Simulation summary

r²SCAN gives Ag$_{6}$Cr$_{2}$O$_{9}$ in R-3 a formation energy of -0.95 eV/atom.

HSE06 gives BiScS$_{2}$I$_{2}$ in P2$_{1}$/m a theoretical band gap of 2.60 eV.

r²SCAN predicts that Gd$_{3}$CuSiS$_{7}$ in P6$_{3}$ has a net magnetic moment of 0.00 μB/atom.

r²SCAN predicts that Mn$_{3}$Ni$_{3}$SbAs$_{2}$ in P3m1 has a net magnetic moment of 1.34 μB/atom.

PBEsol predicts that LuMn$_{6}$Ge$_{4}$Si$_{2}$ in P6/mmm has a formation energy of -0.41 eV/atom.

PBE gives K3AlSb2 in Ibam a formation energy of -0.45 eV/atom.

an optimally tuned hybrid (PBE-based, with a spin-orbit correction) gives LuHS2 in P21/m a theoretical excess of the least direct gap over the band gap, by the optimally tuned hybrid of 0.11 eV.

r²SCAN+rVV10 gives CsPaSe3 in Pnma a net magnetic moment of 0.00 μB/atom.

r²SCAN predicts that LaCuGa in Pnma has a shear modulus of 30 GPa and a Young's modulus of 78 GPa.

r²SCAN+U predicts that LiFe$_{2}$TaO$_{6}$ in Fdd2 has a largest atomic moment of 3.96 μB, a magnetisation of 0.00 T and a lead of parallel spins over the best other order of -5 meV per magnetic atom.

HSEsol gives SrMgZnN$_{2}$ in Pnma a theoretical least direct gap of 2.67 eV, a density of 5.20 g/cm³ and an energy above competing phases of 88 meV/atom.

r²SCAN gives BeGeV$_{2}$O$_{8}$ in P-4 an electronic permittivity by r2SCAN of 2.88.

PBEsol+DMFT at 600 K, paramagnetic predicts that CrSb3O6 in R3m (double counting: following, kelvin: 600) has a gap of the paramagnet by DMFT of 2.4 eV, a paramagnet's largest lasting local moment along one axis by DMFT of 2.9 μB and a largest instantaneous local moment along one axis by DMFT of 3.05 μB.

PBE predicts that LaZn$_{3}$P$_{3}$ in P6$_{3}$/mmc has a net magnetic moment of 0.00 μB/atom.

r²SCAN gives CsLuHgTe3 in Cmcm a formation energy of -1.13 eV/atom.

vdW-DF3-opt2 gives rhombohedral yttrium oxychloride an exfoliation energy of 13.3 meV/Å².